DFT results

Compound	Space group	System	Method	Remark	Energy of formation [eV/atom]	experiment
SnTiZr₂S₈	#10	-	rSCAN	doubtful: it includes the strain energy of another functional's geometry	-1.37	-
LaCsSb₂O₇	#123	-	GGA-PBE	-	-1.92	-
CuAu-ordered InAgSe₂	-	-	optB88-vdW	-	-0.38	InAgSe2 (I-42d): formation enthalpy = -241.8 kJ/mol
Ag3Hg3Sn2	Pmm2	-	GGA-PBE	doubtful: it includes the strain energy of another functional's geometry	0.10	-
SnPtEu	#62	-	PBE+U	-	-0.87	-
rhombohedral BiAgSe₂	#166	-	GGA-PBE	doubtful: it includes the strain energy of another functional's geometry	-0.24	BiAgSe2 (P-3m1): formation enthalpy = -94.1 kJ/mol (298 K, EMF)
Si4GeSn3	Cm	-	MACE-MPA-0 (machine-learned potential)	-	0.13	-
Zr₂SrBaO₆	#225	-	LDA	doubtful: it includes the strain energy of another functional's geometry	-3.65	-
Ge3C	Cm	-	PET-OMAD-S (machine-learned potential)	-	0.48	-
RhFeAgF₆	#102	-	PBE+U	-	-1.94	-
rock-salt GeS	Fm-3m	-	rev-vdW-DF2	-	-0.35	GeS (Pnma): formation enthalpy = -69 kJ/mol, or -0.358 eV/atom (298 K)
LuLaO₃	#12	-	r2SCAN+D3(BJ)	doubtful: it includes the strain energy of another functional's geometry	-3.79	-
Cu₂Li₂SeTe	#99	-	GGA-PBEsol	-	-0.59	-
CuNi₂Co₃	#164	-	rSCAN	doubtful: it includes the strain energy of another functional's geometry	0.01	-
SnSi₄C₅	#82	-	SevenNet-l3i5 (machine-learned potential)	-	-0.02	-
PtWS₂Te₂	#187	-	LDA	doubtful: it includes the strain energy of another functional's geometry	-0.01	-
GeSSe	-	nanosheet	LDA	-	-0.20	-
MoTaNbC3	P3m1	-	MACE-MPA-0 (machine-learned potential)	-	-0.35	-
VCuSSe	#25	-	GGA-PBEsol	-	-0.43	-
Sn₅Ag₉	#156	-	vdW-DF-C09	-	0.10	-
SnTeO₄	#65	-	rSCAN	doubtful: it includes the strain energy of another functional's geometry	-1.36	-
In₆P₅N	#157	-	GGA-PBEsol	-	-0.13	-
BiAgNi₃	#187	-	AM05	doubtful: it includes the strain energy of another functional's geometry	0.34	-
Ca₃PI₃	#221	-	PBEsol+D3(BJ)	doubtful: it includes the strain energy of another functional's geometry	-1.69	-
Mg3ZnF8	Immm	-	SevenNet-l3i5 (machine-learned potential)	-	-3.27	-
BaRbI₃	#62	-	GGA-PBE	-	-1.88	-
TaRu6N7	R-3	-	GGA-PBEsol	-	0.30	-
AlInN₂	#8	-	GGA-PBE	-	-0.54	-
ZnSnO₂	#129	-	MACE-MPA-0 (machine-learned potential)	doubtful: it includes the strain energy of another functional's geometry	-1.31	-
Hg₄Te₃Se	#215	-	r²SCAN	-	-0.20	-
AlAg	P4/nmm	-	GGA-PBEsol	-	-0.10	-
cubic perovskite CaCsF₃	#221	-	SCAN	-	-3.77	-